DFT results

regular Si-Si bond with added H and F near the interface of nitrided SiO2 on Si(001), 1.2 Å deep in Si, measured from interface 1
functional: HSE06
remark: one site in one model; shallow levels aren't counted
Fermi-level-independent charge state within the band gap of Si: 0.00 e